- ordered Si1.5Ge0.5C (Cmc21): HSE volume per atom 13.1 Å3/atom
- K-Li-Ac-Bi compound KLi2AcBi2 (P-3m1), zinc dopant on a lithium site, 1 out of 8: HSE (remark: doubtful: it includes the strain energy of another functional's geometry) substitutional energy 1.15 eV
- Ag-Cu-Al compound Ag2CuAl2 (R-3m), (10-11) face, 7.4 Å thick film: GGA-PBEsol vacuum work function 4.25 eV
- palladium gold tin antimonide (PdAu2Sn2Sb2) (C2/m), (110) face, 3.9 Å thick film: HSE (remark: doubtful: it includes the strain energy of another functional's geometry) surface energy γ 0.58 J/m2
- LaAs2 (lanthanum diarsenide) (P21/c), (001) face, 10.2 Å thick film: GGA-PBEsol computed smallest valence-to-conduction band gap at the same k-point 0.355 eV
- Nb-Pd compound Nb2Pd (Fmmm), (100) face, 7.2 Å thick film: HSE (remark: doubtful: it includes the strain energy of another functional's geometry) surface energy γ 2.41 J/m2
- PbHfO3 (R-3), (10-11) surface, 13.9 Å film: r²SCAN+SOC electron affinity χ 2.83 eV
- Mo3S5Te, phosphorus dopant on a sulfur site (site 3 of 5) in a sheet, 1 out of 15: HSE (remark: doubtful) electron affinity χ 4.87 eV
- Ti4AgZn, (110) film, about 8 Å thick, with Li for the outermost Ag: HSEsol density of states N(E) averaged over approximately EF ± 0.2 eV 0.419 states/eV per atom, electron spin polarization in an energy window around EF 7.25 %, max. atomic spin moment ms 1.273 μB
- rubidium manganese chromium sulfide (RbMn4CrS8) (Cm): GGA-PBEsol heat of formation -0.75 eV per atom
- BeNi2Si (P4/mmm), neutral Ni-on-Si antisite, 32-atom cell: MGGAC density of states N(E) averaged over approximately EF ± 0.4 eV 0.470 states/eV per atom
- indium gallium aluminum telluride (In2GaAlTe4) (C2), (100) face, 17.6 Å thick film: r²SCAN ⟨dNN⟩ 2.756 Å, slab thickness d between the centres of the outermost atoms 17.87 Å, minimum atomic pair distance r_min 2.528 Å
- Ba3CrN3 (P63/m), O substituting for N, 1 in 12: WC (remark: doubtful: it includes the strain energy of another functional's geometry) substitutional energy -2.24 eV
- Cu2O (cuprous oxide) (Cmcm), (100) face, 5.5 Å thick film: r²SCAN+D4 ionisation energy 4.65 eV; vs experimental value: Cu2O (Pn-3m): ionisation energy = 5.15 eV (photoemission threshold)
- strontium indium phosphide (SrIn2P2) (C2/m): r²SCAN computed band-gap energy 0.63 eV
- Ga2In8As3PSb6 (Pm): GGA-PBEsol volume per atom 30.6 Å3/atom